Task: estimate the optB88-vdW//rev-vdW-DF2 result for Ti(N(CH3)2)3Cp adsorbed on N/Ti-terminated TiN(100) (remark: the same calculation in rev-vdW-DF2 missed its lab check).
Answer: ΔE_f (reference: Ti(N(CH3)2)3Cp gas) -1.14 eV and E_form using solid Ti and CH4, NH3 and H2 gases as references 7.91 eV

Q: What does optB88-vdW//rev-vdW-DF2 give for Mo(110) with adsorbed MoI2 (remark: the same calculation in rev-vdW-DF2 missed its lab check; a bond is so stretched that an adsorbate may be little more than its pieces; some starts fell apart, so it may be short-lived)?
A: The E_f [reference phases: Mo(s), HI(g), H2(g)] is -4.08 eV.

Task: estimate the optB88-vdW//rev-vdW-DF2 result for adsorbed CH2 on Rh(111) with preadsorbed CH3 at 6.0 per nm² (1.01 nm² surface supercell) (remark: the same calculation in rev-vdW-DF2 missed its lab check on clean surfaces; the search may have missed a lower arrangement of the layer).
Answer: formation energy relative to CH4(g) and H2(g) 0.82 eV and shift in adsorption energy vs. the clean surface (positive if weaker) 0.06 eV

Task: estimate the HSE result for the H2O/2OH defect from one additional water molecule in amorphous In-Ga-Zn-O (cation composition 2:1:2) (mean over sites beside voids, Fermi level at the conduction band minimum, against water vapour) (remark: a learned potential made the glass; not checked against measurements, and a related check on crystals missed; without dispersion).
Answer: formation energy (charge 0, as two hydroxyls) -0.68 eV and formation energy (charge 0, as a whole molecule) -0.48 eV

Q: What does RPBE//rev-vdW-DF2 give for Ir(211) with adsorbed CHCHCHCCCHO (remark: the same calculation in rev-vdW-DF2 missed its lab check)?
A: The formation energy relative to CH4(g), H2O(g) and H2(g) is 7.98 eV.

Q: What does HSE06+D3(BJ) give for H at an interstitial site near the interface between the MoS2 monolayer and its amorphous HfO2 overlayer (0.2 Å into the amorphous HfO2 from interface 1, bonded to 1 O at charge +1, bonded to 1 Hf at charge -1, Fermi level at the VBM of monolayer MoS2, against H2 molecules) (remark: one site in one model; not checked against measurements)?
A: The formation energy, charge state +1 is -2.65 eV and the formation energy, charge state -1 is 2.80 eV.

Task: estimate the HSE result for O-site vacancy in amorphous quaternary In–Ga–Zn–O, In:Ga:Zn = 4:1:1 (site-averaged, Fermi level at the conduction band minimum (n-type limit), ½O2 reference) (remark: a learned potential made the glass; not checked against measurements).
Answer: formation energy of the defect in the +2 charge state 2.62 eV

Q: What does RPBE//rev-vdW-DF2 give for Ir(C2H4)F5/IrAl(110) with mixed Al/Ir termination (remark: the same calculation in rev-vdW-DF2 missed its lab check; some starts fell apart, so it may be short-lived)?
A: The E_form using solid Ir and CH4, HF and H2 gases as references is 4.18 eV.

Task: estimate the r2SCAN+rVV10//rev-vdW-DF2 result for Hf(MeCp)(NH) adsorbed on Hf/N-terminated HfN(100) (remark: the same calculation in rev-vdW-DF2 missed its lab check).
Answer: E_form using solid Hf and CH4, NH3 and H2 gases as references 3.84 eV

Q: What does HSE give for the +2 charge state of a peroxide created by self-trapping of holes in a-In-Zn-O (In-to-Zn ratio of 1 to 2) (on atoms within a few Å of an O site at the top of the valence band, originally bonded to Zn at 1.92 Å, Zn at 1.94 Å, In at 2.09 Å, Zn at 2.10 Å, Fermi level at the conduction band minimum, against the perfect film) (remark: a learned potential made the glass; not checked against measurements, and a related check on crystals missed; one site in one model)?
A: The formation energy of the defect in the +2 charge state is 2.87 eV.

Q: What does RPBE//rev-vdW-DF2 give for the Mo(OH)Cl2 adsorbate on the mixed molybdenum/nitrogen termination of beta-Mo2N(001) (remark: the same calculation in rev-vdW-DF2 missed its lab check; some starts fell apart, so it may be short-lived)?
A: The E_form using solid Mo and HCl, H2O and H2 gases as references is -2.48 eV.

Task: estimate the optB88-vdW//rev-vdW-DF2 result for Ni(111) with adsorbed CH3CH(CH2)NC (remark: the same calculation in rev-vdW-DF2 missed its lab check).
Answer: formation energy relative to CH4(g), NH3(g) and H2(g) 3.96 eV

Q: What does optB88-vdW//rev-vdW-DF2 give for AlHI/CoAl(110) with mixed Al/Co termination (remark: the same calculation in rev-vdW-DF2 missed its lab check; some starts fell apart, so it may be short-lived)?
A: The formation energy relative to Al(s) and HI(g) is -3.21 eV.

Q: What does HSE06 (relaxed in HSE06) give for an interstitial O2 molecule in amorphous In-Ga-Zn oxide (In:Ga:Zn = 3:2:1) (for E_F at the CB minimum and a reservoir of O2 gas, at the edge of a void where it settles at charge 0 as triplet O2 with a 2.50 Å O–In bond, the remaining O having zero metal coordination) (remark: a learned potential made the glass; not checked against measurements, and a related check on crystals missed; without dispersion; one site in one model)?
A: The formation energy of the defect in the -1 charge state is 0.58 eV and the formation energy of the defect in the -2 charge state is 0.10 eV.

Q: What does rev-vdW-DF2 give for Ru(0001) with adsorbed CH3C(CH2)O (remark: this method missed its lab check)?
A: The formation energy relative to CH4(g), H2O(g) and H2(g) is 1.78 eV.

Q: What does r²SCAN give for a neutral Si vacancy in WSi2 (I4/mmm) (remark: not checked against measurements; may not be converged with the cell's size)?
A: The formation energy referenced to bulk Si is 2.03 eV.

Task: estimate the HSE result for near-interfacial V_O in an amorphous SiO2/InGaZnO4 bilayer, both layers amorphous (site with 1 Ga and 2 Zn neighbors in amorphous InGaZnO4, 2.2 Å away from interface 2, electron chemical potential at the a-InGaZnO4 VBM, with respect to O2 molecules) (remark: one site in one model; not checked against measurements).
Answer: formation energy, charge state +1 1.62 eV and formation energy, charge state 0 3.71 eV

Q: What does HISS give for F at an interstitial site in amorphous In-Ga-Zn oxide (In:Ga:Zn = 5:1:6 at. ratio) (at a site where it rests at charge -1 as a fluoride ion, with F bonded to Ga at 1.98 Å, Zn at 2.10 Å, In at 2.60 Å, Fermi level at the conduction band minimum, against ½F2) (remark: a learned potential made the glass; not checked against measurements; one site in one model)?
A: The formation energy of the defect in the -1 charge state is -3.42 eV.

Task: estimate the r²SCAN result for interstitial F in amorphous Ga-Zn oxide (Ga:Zn = 1:2) (at a site where it rests at charge -1 as a fluoride ion, with F bonded to Zn at 1.98 Å, Zn at 2.09 Å, Zn at 2.13 Å, Fermi level at the conduction band minimum, against ½F2) (remark: a learned potential made the glass; not checked against measurements; one site in one model; includes a lasting rearrangement of the glass).
Answer: formation energy of the defect in the -1 charge state -3.53 eV

Q: What does HSE give for an O vacancy near the interface of HfO2/SiO2 on Si(001) (4.5 Å into the amorphous HfO2 from interface 2, the first interface of SiO2 with HfO2, at a site bonded to 3 Hf, Fermi level at the VBM of Si, against O2 molecules) (remark: one site in one model; a nearby site is lower; a lower state of another sort isn't counted; not converged with the cell's size; not checked against measurements)?
A: The formation energy, charge state +1 is 5.17 eV.

Task: estimate the optB88-vdW//rev-vdW-DF2 result for Cu(111) with adsorbed CCCO (remark: the same calculation in rev-vdW-DF2 missed its lab check).
Answer: formation energy relative to CH4(g), H2O(g) and H2(g) 6.26 eV

Q: What does r2SCAN+rVV10//rev-vdW-DF2 give for CH3CH(CH3)NH/NiAl(110) with mixed Al/Ni termination (remark: the same calculation in rev-vdW-DF2 missed its lab check)?
A: The formation energy relative to CH4(g), NH3(g) and H2(g) is 1.56 eV.

Task: estimate the rev-vdW-DF2 result for SiBr2I on Si-terminated NbSi2(10-12) (remark: this method missed its lab check).
Answer: formation energy w.r.t. HBr(g) + SiH4(g) + HI(g) + H2(g) -3.59 eV

Q: What does r2SCAN+rVV10//rev-vdW-DF2 give for CH on Al-terminated Al3Ta(110) (remark: the same calculation in rev-vdW-DF2 missed its lab check)?
A: The formation energy relative to CH4(g) and H2(g) is 1.62 eV.